Formula	Space group	Case	Functional	Remark	Result
cubic carbon	No. 227	N_{C}, charge state -1, free-carrier scattering neglected, defect concentration 1 × 10²⁰ cm⁻³	PBEsol (partly with r2SCAN force constants) + T-matrix and Boltzmann transport	the same calculation in r2SCAN missed its lab check on dopants that give free carriers; from a small supercell, whose images affect the defect strongly	decrease in the lattice contribution to the thermal conductivity at room temperature 59 %; thermal resistivity increment ΔW (300 K) 0.63 m K/kW
4H-silicon carbide	-	Sr_{Si}, 1×10²⁰ cm⁻³ defects of charge -2 on quasi-cubic Si sites of the 4H lattice, mean over crystal directions, ignoring scattering by free carriers	PBEsol (partly with r2SCAN force constants) + T-matrix and Boltzmann transport	the same calculation in r2SCAN missed its lab check on dopants that give free carriers; the defect's scattering is probably a little low; may not be converged in the phonon mesh; from a small supercell, whose images affect the defect strongly	decrease in the lattice contribution to the thermal conductivity at room temperature 68 %; thermal resistivity increment ΔW (300 K) 5.1 m K/kW
α-gallium(III) oxide	No. 167	H_{O}, charge state +1, free-carrier scattering neglected, defect concentration 1 × 10²⁰ cm⁻³, directionally averaged	PBEsol (partly with r2SCAN force constants) + T-matrix and Boltzmann transport	the same calculation in r2SCAN missed its lab check on dopants that give free carriers; the defect's scattering is probably a little low	decrease in the lattice contribution to the thermal conductivity at room temperature 6.5 %; thermal resistivity increment ΔW (300 K) 4.6 m K/kW
zinc-blende GeSi	F-43m	V on Si's site, ordered model, charge -1, 2 unpaired electrons, no free-carrier scattering, 1e20 defects/cm³	PBEsol (partly with r2SCAN force constants) + T-matrix and Boltzmann transport	the same calculation in r2SCAN missed its lab check on dopants that give free carriers; leaves out scattering by the defect's spin or reorientation; from a small supercell, whose images affect the defect strongly; the real, disordered material conducts heat much less well	decrease in the lattice contribution to the thermal conductivity at room temperature 60 %; thermal resistivity increment ΔW (300 K) 14 m K/kW
aluminum nitride	-	C_{Al}, charge state +1, free-carrier scattering neglected, defect concentration 1 × 10²⁰ cm⁻³, directionally averaged	PBEsol (partly with r2SCAN force constants) + T-matrix and Boltzmann transport	the same calculation in r2SCAN missed its lab check on dopants that give free carriers; the defect's scattering is probably a little low	decrease in the lattice contribution to the thermal conductivity at room temperature 31 %; thermal resistivity increment ΔW (300 K) 1.4 m K/kW
rhombohedral indium gallium zinc oxide	No. 160	Be_{In}, ordered structure, charge state -1, off-center Be, free-carrier scattering neglected, defect concentration 1 × 10²⁰ cm⁻³, directionally averaged	HSE06 (partly with r2SCAN force constants) + T-matrix and Boltzmann transport	the same calculation in r2SCAN missed its lab check on dopants that give free carriers; the defect's scattering is probably a little low; the real, disordered material conducts heat much less well; probably a little high, from the phonon mesh	decrease in the lattice contribution to the thermal conductivity at room temperature 18 %; thermal resistivity increment ΔW (300 K) 8.5 m K/kW
α-aluminum oxide	No. 167	Mg_{Al}, charge state -1, free-carrier scattering neglected, defect concentration 1 × 10²⁰ cm⁻³, directionally averaged	r2SCAN + T-matrix and Boltzmann transport	this method missed its lab check on dopants that give free carriers; the defect's scattering is probably a little low	decrease in the lattice contribution to the thermal conductivity at room temperature 3.7 %; thermal resistivity increment ΔW (300 K) 0.98 m K/kW
gallium(III) arsenide	-	Sr_{Ga}, defect charge -1, Sr in a relaxed off-site position, scattering by free carriers excluded, 1e20 defects per cm³	r2SCAN + T-matrix and Boltzmann transport	this method missed its lab check on dopants that give free carriers; the defect's scattering is probably a little low; rough, as an atom is too loosely held to be harmonic	decrease in the lattice contribution to the thermal conductivity at room temperature 61 %; thermal resistivity increment ΔW (300 K) 37 m K/kW
gallium(III) nitride	-	Na_{Ga}, charge state -2, free-carrier scattering neglected, defect concentration 1 × 10²⁰ cm⁻³, directionally averaged	r2SCAN + T-matrix and Boltzmann transport	this method missed its lab check on dopants that give free carriers; the defect's scattering is probably a little low	decrease in the lattice contribution to the thermal conductivity at room temperature 45 %; thermal resistivity increment ΔW (300 K) 3.4 m K/kW
beta-silicon nitride	-	Ge_{Si}, charge state -2, off-site Ge (interstitial–vacancy-like), free-carrier scattering neglected, defect concentration 1×10²⁰ cm⁻³, directionally averaged	HSE06 (partly with r2SCAN force constants) + T-matrix and Boltzmann transport	the same calculation in r2SCAN missed its lab check on dopants that give free carriers; the defect's scattering is probably a little low; may not be converged in the phonon mesh; this method makes the pure crystal's conductivity far too high; a defect's relative effect may be much too large	decrease in the lattice contribution to the thermal conductivity at room temperature 61 %
indium(III) phosphide	-	Hᵢ, charge state +1, free-carrier scattering neglected, defect concentration 1 × 10²⁰ cm⁻³	HSE06 (partly with r2SCAN force constants) + T-matrix and Boltzmann transport	the same calculation in r2SCAN missed its lab check on dopants that give free carriers; the defect's scattering is probably a little low; rough, as an atom is too loosely held to be harmonic	decrease in the lattice contribution to the thermal conductivity at room temperature 67 %; thermal resistivity increment ΔW (300 K) 28 m K/kW